Simulation summary

With r²SCAN0, we obtain for CdHg5Te6 (No. 157) a formation energy referenced to the P63mc phases of CdTe and HgTe of -1.384 meV atom⁻¹.